First-principles data

ordered In₀.₆Ga₀.₄P (100) surface [I-4m2], 8.0 Å thick film
functional: HSE06 hybrid DFT
computed E_g^dir: 2.150 eV